Calculated properties

compound, space group, system, theory, electronic density of states near the Fermi level (within about 0.4 eV) [states/eV per atom], maximum local spin moment [μB]
Ag1 Al2 Co1, "P4/mmm, No. 123", "-3% biaxial strain in the (001) plane, indexed on the ordered cell", LDA, 0.456, 0.004